DFT results

Task: estimate the r2SCAN result for CaIrGaAl [C2/m].
Answer: Ga quadrupolar coupling magnitude 37.7 MHz, highest nuclear quadrupole resonance frequency of gallium 18.9 MHz, electric field gradient (EFG) Vzz at aluminum nuclei 3.82 ×10²¹ V/m², (Vxx − Vyy)/Vzz at the Al site 0.04, Al quadrupolar coupling magnitude 13.5 MHz and highest nuclear quadrupole resonance frequency of aluminum 4.06 MHz

Q: What does r2SCAN give for Sr2LaAu2 [P4/mbm]?
A: The La quadrupolar coupling magnitude is 26.8 MHz and the highest nuclear quadrupole resonance frequency of lanthanum is 5.74 MHz.

Task: estimate the r2SCAN result for ScAu2Zn2Ga [P-3m1].
Answer: Zn quadrupolar coupling magnitude 16.1 MHz, highest nuclear quadrupole resonance frequency of zinc 4.84 MHz, electric field gradient (EFG) Vzz at gallium nuclei -9.39 ×10²¹ V/m², (Vxx − Vyy)/Vzz at the Ga site 0.00, Ga quadrupolar coupling magnitude 38.8 MHz and highest nuclear quadrupole resonance frequency of gallium 19.4 MHz

Q: What does r2SCAN+U give for K2NaCoF6 [Immm]?
A: The Na quadrupolar coupling magnitude is 0.293 MHz, the highest nuclear quadrupole resonance frequency of sodium is 0.147 MHz, the electric field gradient (EFG) Vzz at cobalt nuclei is 23.7 ×10²¹ V/m², the (Vxx − Vyy)/Vzz at the Co site is 0.08, the Co quadrupolar coupling magnitude is 240 MHz and the highest nuclear quadrupole resonance frequency of cobalt is 51.4 MHz.

Task: estimate the r2SCAN result for CuGa [C2/m].
Answer: Ga quadrupolar coupling magnitude 22.4 MHz and highest nuclear quadrupole resonance frequency of gallium 11.7 MHz

Q: What does r2SCAN give for Li2PaRuO6 [R-3]?
A: The Ru quadrupolar coupling magnitude is 3.76 MHz, the highest nuclear quadrupole resonance frequency of ruthenium is 1.05 MHz, the electric field gradient (EFG) Vzz at oxygen nuclei is 6.19 ×10²¹ V/m², the (Vxx − Vyy)/Vzz at the O site is 0.15, the O quadrupolar coupling magnitude is 3.83 MHz and the highest nuclear quadrupole resonance frequency of oxygen is 1.14 MHz.

Task: estimate the r2SCAN result for Mn2AlSi [Pmmm].
Answer: Al quadrupolar coupling magnitude 7.25 MHz, highest nuclear quadrupole resonance frequency of aluminum 2.10 MHz, electric field gradient (EFG) Vzz at silicon nuclei 2.76 ×10²¹ V/m² and (Vxx − Vyy)/Vzz at the Si site 0.88

Q: What does r2SCAN give for KGd(SO4)2 [P-1]?
A: The Gd quadrupolar coupling magnitude is 172 MHz and the highest nuclear quadrupole resonance frequency of gadolinium is 87.8 MHz.

Task: estimate the r2SCAN+rVV10 result for Sr3AsN [Pnma].
Answer: N quadrupolar coupling magnitude 0.221 MHz and highest nuclear quadrupole resonance frequency of nitrogen 0.209 MHz

Q: What does r2SCAN give for HfTiCSe [R3m]?
A: The Ti quadrupolar coupling magnitude is 5.71 MHz, the highest nuclear quadrupole resonance frequency of titanium is 1.22 MHz, the electric field gradient (EFG) Vzz at carbon nuclei is 0.27 ×10²¹ V/m², the (Vxx − Vyy)/Vzz at the C site is 0.00, the electric field gradient (EFG) Vzz at selenium nuclei is 7.16 ×10²¹ V/m² and the (Vxx − Vyy)/Vzz at the Se site is 0.00.

Task: estimate the r2SCAN result for NaSbS2 (sodium metathioantimonite) [C2/m].
Answer: Sb quadrupolar coupling magnitude 319 MHz and highest nuclear quadrupole resonance frequency of antimony 95.7 MHz

Task: estimate the r2SCAN+U result for Ba2Ni3Fe8Sb2O22 [C2/m].
Answer: Sb quadrupolar coupling magnitude 42.1 MHz and highest nuclear quadrupole resonance frequency of antimony 12.1 MHz

Q: What does r2SCAN give for ScMgCu4Zn2 [P4/mmm]?
A: The Mg quadrupolar coupling magnitude is 1.83 MHz, the highest nuclear quadrupole resonance frequency of magnesium is 0.548 MHz, the electric field gradient (EFG) Vzz at copper nuclei is -0.34 ×10²¹ V/m², the (Vxx − Vyy)/Vzz at the Cu site is 0.11, the Cu quadrupolar coupling magnitude is 1.80 MHz and the highest nuclear quadrupole resonance frequency of copper is 0.903 MHz.

Q: What does r2SCAN give for CaCo2Zn9 [I4_1/amd]?
A: The Co quadrupolar coupling magnitude is 65.5 MHz and the highest nuclear quadrupole resonance frequency of cobalt is 12.7 MHz.

Q: What does r2SCAN+rVV10 give for C28H12F4N4O2S2 [P-1]?
A: The S quadrupolar coupling magnitude is 31.4 MHz and the highest nuclear quadrupole resonance frequency of sulfur is 17.9 MHz.

Task: estimate the r2SCAN+rVV10 result for BaNiSb [P2_13].
Answer: Ni quadrupolar coupling magnitude 5.25 MHz, highest nuclear quadrupole resonance frequency of nickel 2.62 MHz, electric field gradient (EFG) Vzz at antimony nuclei 3.55 ×10²¹ V/m², (Vxx − Vyy)/Vzz at the Sb site 0.00, Sb quadrupolar coupling magnitude 46.6 MHz and highest nuclear quadrupole resonance frequency of antimony 14.0 MHz

Task: estimate the r2SCAN result for LiAsF6 (lithium hexafluoroarsenate(V)) [R-3].
Answer: As quadrupolar coupling magnitude 1.85 MHz, highest nuclear quadrupole resonance frequency of arsenic 0.925 MHz, electric field gradient (EFG) Vzz at fluorine nuclei 20.3 ×10²¹ V/m² and (Vxx − Vyy)/Vzz at the F site 0.05

Q: What does r2SCAN+U give for Li2Cu2TeO6 [C2/m]?
A: The Cu quadrupolar coupling magnitude is 74.7 MHz, the highest nuclear quadrupole resonance frequency of copper is 37.5 MHz, the electric field gradient (EFG) Vzz at tellurium nuclei is -5.66 ×10²¹ V/m² and the (Vxx − Vyy)/Vzz at the Te site is 0.70.

Q: What does r2SCAN give for ZrAs2O7 [Pnnm]?
A: The As quadrupolar coupling magnitude is 93.3 MHz and the highest nuclear quadrupole resonance frequency of arsenic is 46.6 MHz.

Task: estimate the r2SCAN result for BaSrMg2Ge2 [P4mm].
Answer: Sr quadrupolar coupling magnitude 28.0 MHz, highest nuclear quadrupole resonance frequency of strontium 4.67 MHz, electric field gradient (EFG) Vzz at magnesium nuclei -0.16 ×10²¹ V/m², (Vxx − Vyy)/Vzz at the Mg site 0.89, Mg quadrupolar coupling magnitude 0.752 MHz and highest nuclear quadrupole resonance frequency of magnesium 0.203 MHz

Q: What does r2SCAN+rVV10 give for K8CaPo6 [I-42m]?
A: The Ca quadrupolar coupling magnitude is 2.13 MHz and the highest nuclear quadrupole resonance frequency of calcium is 0.456 MHz.

Q: What does r2SCAN give for ScGaTeO6 [P-31c]?
A: The Ga quadrupolar coupling magnitude is 8.74 MHz, the highest nuclear quadrupole resonance frequency of gallium is 4.37 MHz, the electric field gradient (EFG) Vzz at tellurium nuclei is 2.55 ×10²¹ V/m², the (Vxx − Vyy)/Vzz at the Te site is 0.00, the electric field gradient (EFG) Vzz at oxygen nuclei is 9.97 ×10²¹ V/m² and the (Vxx − Vyy)/Vzz at the O site is 0.97.

Q: What does r2SCAN+rVV10 give for MnZrTe4 [P2/m]?
A: The Zr quadrupolar coupling magnitude is 13.0 MHz and the highest nuclear quadrupole resonance frequency of zirconium is 3.49 MHz.

Q: What does r2SCAN give for Mg2Au5Ga [Pbam]?
A: The Ga quadrupolar coupling magnitude is 12.0 MHz and the highest nuclear quadrupole resonance frequency of gallium is 6.75 MHz.

Q: What does r2SCAN give for La2MgAg4Zn3 [P-4m2]?
A: The Mg quadrupolar coupling magnitude is 3.65 MHz and the highest nuclear quadrupole resonance frequency of magnesium is 1.10 MHz.

Q: What does r2SCAN give for MgCo3In2 [P4/mmm]?
A: The In quadrupolar coupling magnitude is 27.3 MHz and the highest nuclear quadrupole resonance frequency of indium is 4.28 MHz.

Task: estimate the r2SCAN+U result for KInPuCl5 [P-1].
Answer: In quadrupolar coupling magnitude 55.8 MHz and highest nuclear quadrupole resonance frequency of indium 8.59 MHz

Task: estimate the r2SCAN+rVV10 result for C5H8BrIN2OS [P-1].
Answer: S quadrupolar coupling magnitude 28.9 MHz, highest nuclear quadrupole resonance frequency of sulfur 15.9 MHz, electric field gradient (EFG) Vzz at iodine nuclei 157 ×10²¹ V/m², (Vxx − Vyy)/Vzz at the I site 0.02, I quadrupolar coupling magnitude 2606 MHz and highest nuclear quadrupole resonance frequency of iodine 782 MHz

Task: estimate the r2SCAN+U result for MgCoF4 [I41md].
Answer: Co quadrupolar coupling magnitude 99.4 MHz and highest nuclear quadrupole resonance frequency of cobalt 21.3 MHz

Q: What does r2SCAN give for BaLa2(Te3O8)(TeO3)2 [C2/c]?
A: The La quadrupolar coupling magnitude is 20.9 MHz and the highest nuclear quadrupole resonance frequency of lanthanum is 4.03 MHz.

Task: estimate the r2SCAN result for LaCuZn11 [C2/m].
Answer: Cu quadrupolar coupling magnitude 6.02 MHz and highest nuclear quadrupole resonance frequency of copper 3.03 MHz

Q: What does r2SCAN give for RbCuPdS5 [P2_1/m]?
A: The Cu quadrupolar coupling magnitude is 12.8 MHz and the highest nuclear quadrupole resonance frequency of copper is 6.41 MHz.